Calculated properties

[PBEsol on HSE06 geometries] HfSiO4 (I41/amd), Si on Hf's site next to Si on Hf's site, charge +1, spin 1/2, about C1 symmetry, nucleus: Si with 4 O at 1.59 to 1.68 Å, part of the defect, 3.97 Å from the atom with the most spin (remark: the isotropic part lacks core polarization): isotropic ²⁹Si hyperfine coupling a = 0.04 MHz, axial ²⁹Si hyperfine coupling b (A∥ = a + 2b) = -0.17 MHz
[DD-PBE0 on HSE06 geometries] corundum (alumina), (Si(Al) + Si(Al)) complex, charge +1, spin 1/2, about C1 symmetry, nucleus: Si with 3 O at 1.70 to 1.73 Å, part of the defect and with the most spin (remark: this charge is never the stable one; the isotropic part lacks core polarization): isotropic ²⁹Si hyperfine coupling a = -2417 MHz, axial ²⁹Si hyperfine coupling b (A∥ = a + 2b) = -51.0 MHz
[r2SCAN on HSE06 geometries] 4H-silicon carbide, Pd(Si) defect, 4H polytype, charge -2, spin 1, on the hexagonal site of Si, about C3v symmetry, nucleus: Si with 4 C at 1.83 to 1.90 Å, 3.07 Å from the atom with the most spin, mean of 6 alike (remark: the ground state is unsure; the isotropic part lacks core polarization): isotropic ²⁹Si hyperfine coupling a = 1.59 MHz, axial ²⁹Si hyperfine coupling b (A∥ = a + 2b) = -0.24 MHz
[PBEsol on HSE06 geometries] diamond cubic silicon, Ti(i) defect, charge 0, spin 1, about C3v symmetry, nucleus: Si with 4 Si at 2.33 to 2.41 Å and 1 Ti at 2.47 Å, 2.47 Å from the atom with the most spin, mean of 3 alike (remark: the ground state is unsure; rough, as it's sensitive to the k-mesh; the isotropic part lacks core polarization): isotropic ²⁹Si hyperfine coupling a = -6.99 MHz, axial ²⁹Si hyperfine coupling b (A∥ = a + 2b) = -0.56 MHz
[DD-PBE0 on HSE06 geometries] alpha-quartz silica (P3221), (C(Si) + Hf(Si)) complex, charge +1, spin 1/2, about C1 symmetry, nucleus: Si with 4 O at 1.59 to 1.68 Å, 1.68 Å from the atom with the most spin (remark: the isotropic part lacks core polarization): isotropic ²⁹Si hyperfine coupling a = 39.2 MHz, axial ²⁹Si hyperfine coupling b (A∥ = a + 2b) = -0.80 MHz
[PBEsol on HSE06 geometries] alpha-quartz GeO2 (P3121), Al on Ge's site next to Si on Ge's site, charge +1, spin 1, about C1 symmetry, nucleus: Si with 4 O at 1.60 to 1.70 Å, part of the defect, 4.53 Å from the atom with the most spin (remark: the isotropic part lacks core polarization): isotropic ²⁹Si hyperfine coupling a = 11.5 MHz, axial ²⁹Si hyperfine coupling b (A∥ = a + 2b) = -0.22 MHz
[HSE] hexagonal lanthanum oxide, (Si(La) + H(i)) complex, charge +1, spin 1/2, about C1 symmetry, nucleus: Si with 4 O at 1.64 to 1.67 Å, part of the defect, 4.07 Å from the atom with the most spin (remark: this charge is never the stable one; probably depends on the cell's size; the isotropic part lacks core polarization): isotropic ²⁹Si hyperfine coupling a = -13.4 MHz, axial ²⁹Si hyperfine coupling b (A∥ = a + 2b) = -0.28 MHz
[HSE] sinoite (disilicon dinitride oxide), (N(O) + N(O)) complex, charge -1, spin 1/2, about Cs symmetry, nucleus: Si with 4 N at 1.70 to 1.73 Å, 1.7 Å from the atom with the most spin, mean of 2 alike (remark: this charge is never the stable one; the isotropic part lacks core polarization): isotropic ²⁹Si hyperfine coupling a = 33.2 MHz, axial ²⁹Si hyperfine coupling b (A∥ = a + 2b) = -0.84 MHz